Simulation summary

| formula | case | theory | remark | result |
|---|---|---|---|---|
| regular O atom (as a self-trapping site) near the interface of amorphous HfO2 on amorphous InGaZn4O7 | 3.7 Å into the amorphous HfO2 from interface 1, at a site bonded to 2 Hf | HSE06 | one site in one model; this method missed its lab check | isotropic 17O hyperfine parameter at the most spin-polarized atom in charge state +1 -46.8 MHz |
| zinc on the aluminum site near the interface of a-Al₂O₃ on a-InGa₃Zn₂O₈ | 0.2 Å into the amorphous InGa3Zn2O8 from interface 1, at a site bonded to 5 O | HSE06 | one site in one model; this method missed its lab check | isotropic 17O hyperfine parameter at the most spin-polarized atom in charge state 0 -76.7 MHz |
| V_O with added S near the a-La₂O₃/a-SiO₂ interface | 0.5 Å into the amorphous La2O3 from interface 1 | HSE06 | one site in one model; this method missed its lab check | isotropic 17O hyperfine parameter at the most spin-polarized atom in charge state +1 -76.9 MHz |
| Hf on Si's site near the interface of monoclinic HfO2(001) on amorphous SiO2 | 1.6 Å into the amorphous SiO2 from interface 2, at a site bonded to 4 O | HSE06 | one site in one model; its depth differs with its charge; this method missed its lab check | isotropic 17O hyperfine parameter at the most spin-polarized atom in charge state +1 -42.0 MHz |